Computed values

Within r²SCAN, an N vacancy near the interface of Si3N4 on the polar faces of GaN (3.4 Å into the amorphous Si3N4 from interface 1, the Ga face, (0001), of GaN against Si3N4, total charge +1, reaction: the N vacancy + H2 → 2 H on its cations) (remark: one path at one site in one model; not checked against measurements) is found to have a forward barrier of 0.74 eV, a reverse barrier of 1.65 eV and a reaction energy (final less initial state) of -0.91 eV.